First-principles data

compound, symmetry, case, theory, result
TlInSe2, R-3m, "temperature: 600, carriers: electrons, doping: 19", r²SCAN, POP share of the total electron scattering rate at 600 K (pure crystal) 89 %; electron DP constant 1.8 eV; ion-clamped dielectric constant passed to AMSET 11.0
LuCuTe2, P3m1, "temperature: 600, bands: hse06, carriers: electrons, doping: 20", "AMSET (r2SCAN's bands fitted to HSE06's, with spin-orbit coupling)", "POP share of the total electron scattering rate at 600 K (pure crystal) 91 %; polar optical phonon scattering rate of electrons in the pure crystal at 600 K 120.3 per ps; Seebeck coefficient α (n-type, carrier concentration 10²⁰/cm³, 600 K, AMSET) -313 μV K⁻¹"
TlScS2, R-3m, "temperature: 600, bands: hse06, carriers: electrons, doping: 19", "AMSET without the carriers' screening of phonons (r2SCAN's bands fitted to HSE06's, with spin-orbit coupling)", "POP share of the total electron scattering rate at 600 K (pure crystal) 84 %; polar optical phonon scattering rate of electrons in the pure crystal at 600 K 288.6 per ps; n-type Seebeck coefficient S (10¹⁹ cm⁻³, 600 K, AMSET) -438 μV K⁻¹"